Computed values

Formula; Space group; Case; Theory; Remark; Result
VPtTe4; P-3m1; -; PET-OMat-S (machine-learned potential); -; elastic tensor component C44 15.92 GPa
Ba2ZnMoO6; Fm-3m; -; revPBE; -; theoretical smallest valence-to-conduction band gap at the same k-point 2.361 eV
HfTi3Si3Ge; Pm; biaxially strained by +1.2% in the (010) plane; PET-OMAD-S (machine-learned potential); -; volume 15.6 Å³/atom
SnSSe; -; sheet; GGA-PBEsol; -; formation enthalpy -0.38 eV atom⁻¹
C15 ZrMn2; Fd-3m; -; RPBE; -; "DOS within ~0.2 eV of EF 1.051 states/eV per atom; spin polarization near EF 45.86 %; largest single-site spin moment (m_max) 0.998 μB"
Sc3Al2BN6; P3m1; -; r²SCAN; -; average electron effective mass 0.72 m_e
HfTi3O8; P-4m2; -; GGA-PBEsol; -; formation enthalpy -3.15 eV atom⁻¹
HfAg3C; Pm-3m; -; MACE-MPA-0 (machine-learned potential); -; "elastic tensor component C11 160.1 GPa; elastic tensor component C12 79.05 GPa; elastic tensor component C44 -6.61 GPa"
K3CrF7; P4/mbm; no spin; GGA-PBE; -; volume 16.5 Å³/atom
η-Mo3Ni3C; -; -; GGA-PBE; -; theoretical k-mesh bandgap (can be wider than the actual bandgap, values under 0.1 eV given as 0) 0.00 eV
CsY2CAs; P4mm; biaxially strained by +0.5% in the (001) plane; PET-MAD-S 1.6 (machine-learned potential); -; volume 35.1 Å³/atom
Cd2Zn2SSe3; Pm; -; LDA; doubtful: it includes the strain energy of another functional's geometry; formation enthalpy -0.60 eV atom⁻¹